Simulation summary

Re7B3 [P63mc, hexagonal], neutral missing rhenium atom (site 1 of 3), periodic cell with 40 atoms; DFT-r2SCAN; density of states within about 0.4 eV of the Fermi level 0.471 states/eV per atom
TaNbC2 [P3m1, trigonal], neutral missing niobium atom, periodic cell with 36 atoms; DFT-PBE; density of states within about 0.4 eV of the Fermi level 0.431 states/eV per atom